Formula	Space group	Case	Functional	Remark	Result
monoclinic ZrO2	-	F on the O site adjacent to an O vacancy defect (F_O–v_O), charge 0, spin 1/2, on the O site with 4 Zr at a mean 2.21 Å and the O site with 3 Zr at a mean 2.09 Å, about C1 symmetry, nucleus: O with 3 Zr at 2.05 to 2.14 Å, 5.08 Å from the atom with the most spin	r2SCAN on HSE06 geometries	-	CQ(¹⁷O) -0.65 MHz; ∫(ρ↑ − ρ↓) dV over the atom's Voronoi cell 0.006 electrons
hexagonal La2O3	-	C on the La site (C_La), charge +3, spin 1, about C1 symmetry, nucleus: O with 4 La at 2.34 to 2.43 Å, 6.4 Å from the atom with the most spin	r2SCAN on HSE06 geometries	a lower, rearranged state exists; not fully relaxed	CQ(¹⁷O) -0.89 MHz; ∫(ρ↑ − ρ↓) dV over the atom's Voronoi cell 0.045 electrons
orthorhombic HfO2	Pca21	H interstitial defect (H_i), charge 0, spin 1/2, about C1 symmetry, nucleus: O with 4 Hf at 2.11 to 2.25 Å, 2.58 Å from the atom with the most spin	r2SCAN on HSE06 geometries	this charge is never the stable one; the electron may be partly the host's own	CQ(¹⁷O) -1.33 MHz; ∫(ρ↑ − ρ↓) dV over the atom's Voronoi cell 0.034 electrons
monoclinic InGaZnO4	P2/m	W on the In site adjacent to an In vacancy defect (W_In–v_In), Ga and Zn ordered in rows, charge +2, spin 1, on the In site with 6 O at a mean 2.19 Å and the In site with 6 O at a mean 2.19 Å, about C2 symmetry, nucleus: O with 2 Ga at 1.87 to 2.20 Å and 2 Zn at 1.97 Å, 2.94 Å from the atom with the most spin, mean of 2 alike	PBEsol on HSE06 geometries	the sign means little, as η is near 1	CQ(¹⁷O) 2.76 MHz
α-Al2O3	R-3c	Y on Al's site, charge +1, spin 1/2, about C1 symmetry, nucleus: O with 4 Al at 1.84 to 1.98 Å, 2.71 Å from the atom with the most spin	r2SCAN on HSE06 geometries	-	CQ(¹⁷O) 2.06 MHz; ∫(ρ↑ − ρ↓) dV over the atom's Voronoi cell 0.034 electrons
alpha-quartz SiO2	P3221	C interstitial defect (C_i), charge -1, spin 1/2, about C1 symmetry, nucleus: O with 2 Si at 1.62 to 1.63 Å, 2.76 Å from the atom with the most spin	r2SCAN on HSE06 geometries	-	CQ(¹⁷O) -4.81 MHz; ∫(ρ↑ − ρ↓) dV over the atom's Voronoi cell 0.014 electrons
β-Ga2O3	C2/m	Mg on the Ga site adjacent to an O vacancy defect (Mg_Ga–v_O), charge 0, spin 1/2, on the O site with 3 Ga at a mean 1.91 Å and the Ga site with 6 O at a mean 2.00 Å, about C1 symmetry, nucleus: O with 3 Ga at 1.85 to 1.91 Å, 3.47 Å from the atom with the most spin	r2SCAN on HSE06 geometries	this charge is never the stable one	CQ(¹⁷O) 6.80 MHz; ∫(ρ↑ − ρ↓) dV over the atom's Voronoi cell 0.018 electrons
rutile TiO2	-	H interstitial defect (H_i), charge 0, spin 1/2, about C1 symmetry, nucleus: O with 3 Ti at 1.88 to 2.02 Å, 2.02 Å from the atom with the most spin	DD-PBE0 on HSE06 geometries	the sign means little, as η is near 1	CQ(¹⁷O) 1.19 MHz
bixbyite In2O3	-	N on the O site adjacent to a H interstitial defect (N_O–H_i), charge +1, spin 1/2, about C1 symmetry, nucleus: O with 4 In at 2.15 to 2.23 Å, 2.82 Å from the atom with the most spin	r2SCAN on HSE06 geometries	this charge is never the stable one	CQ(¹⁷O) 0.90 MHz; ∫(ρ↑ − ρ↓) dV over the atom's Voronoi cell 0.051 electrons
HfSiO4	I41/amd	interstitial H, charge 0, spin 1/2, about C2 symmetry, nucleus: O with 1 Si at 1.63 Å and 2 Hf at 2.12 to 2.26 Å, 2.49 Å from the atom with the most spin, mean of 2 alike	r2SCAN on HSE06 geometries	this charge is never the stable one; the sign means little, as η is near 1	CQ(¹⁷O) -2.72 MHz
monoclinic HfZrO4	Pc	N on the O site adjacent to an O vacancy defect (N_O–v_O), polar orthorhombic phase, Hf and Zr in alternate (001) planes, charge 0, spin 1/2, on the O site with 1 Hf and 2 Zr at a mean 2.11 Å and the O site with 2 Hf and 2 Zr at a mean 2.19 Å, about C1 symmetry, nucleus: O with 2 Zr at 2.06 to 2.13 Å and 1 Hf at 2.14 Å, 2.13 Å from the atom with the most spin	r2SCAN on HSE06 geometries	-	CQ(¹⁷O) 0.92 MHz; ∫(ρ↑ − ρ↓) dV over the atom's Voronoi cell 0.044 electrons